Simulation summary

At the HISS+SOC level, the orthorhombic MgTe2(010) surface (Pnnm) (17.6 Å film) shows a calculated direct gap Eg,dir of 1.647 eV.

At the SCAN level, the neutral hydrogen interstitial in rhombohedral MgZn6O7 (R3) (28-atom cell, from the pure elements) (remark: doubtful: it includes the strain energy of another functional's geometry) shows an E_form of 1.65 eV.

At the PBEsol+U+SOC level, tetragonal ErAgTe2 (P-42_1m) (remark: doubtful: so small a gap may close between the k-points) shows a calculated band-gap energy of 0.08 eV.

According to r2SCAN+D3(BJ), Ca substituting for Sr in SrBi2O4 (C2/m) (1 in 4) has a substitutional energy of 0.09 eV.

At the rVV10 level, monoclinic Hf2VS4Te2 (C2/m) shows a cell volume per atom of 25.4 Å³/atom.

According to r2SCAN+SOC, rhombohedral Sc8C3Se3O (R-3m) has a DOS within ~0.4 eV of EF of 0.360 states/eV per atom.

According to mBEEF, cubic Ni6In2N (Fm-3m) (remark: doubtful: the average over energy may be far from the value at the Fermi level itself, and can even change the other way) has a DOS within ~0.4 eV of EF of 0.560 states/eV per atom.

At the HSE06 hybrid DFT level, a neutral magnesium vacancy (4-fold site) in monoclinic Mg4PdBi (C2/c) (24-atom cell) shows a DOS within ~0.4 eV of EF of 0.291 states/eV per atom.